Simulation summary

aqueous [Ta(H2PO2)(OH)4(H2O)] complex, octahedral, singlet, ligand bound by 1 O; ligand, in any protonation state: hypophosphite by B3LYP-D4/C-PCM with 12 explicit outer waters => avg. d(Ta–O_ligand) 2.120 angstrom, mean Ta–O(hydroxido) bond length 1.929 angstrom, average Ta–Ow bond distance 2.313 angstrom, number of solute–H···OH₂ hydrogen bonds to the outer waters 5, hydrogen-bond number NHB (donor: outer waters, acceptor: solute) 6
aqueous [Ta(O2)3(H2O)2]⁻ ion, dodecahedral, singlet, ligand bound by 6 O; ligand, in any protonation state: peroxide by B3LYP-D4/C-PCM with 12 explicit outer waters => avg. d(Ta–O_ligand) 2.020 angstrom, average Ta–Ow bond distance 2.221 angstrom, number of solute–H···OH₂ hydrogen bonds to the outer waters 4, hydrogen-bond number NHB (donor: outer waters, acceptor: solute) 7
aqueous [Ta(SO3)(OH)3(H2O)] complex, octahedral, singlet, ligand bound by 2 O; ligand, in any protonation state: sulfite by B3LYP-D4/C-PCM with 12 explicit outer waters => avg. d(Ta–O_ligand) 2.117 angstrom, mean Ta–O(hydroxido) bond length 1.895 angstrom, average Ta–Ow bond distance 2.254 angstrom, number of solute–H···OH₂ hydrogen bonds to the outer waters 5, hydrogen-bond number NHB (donor: outer waters, acceptor: solute) 5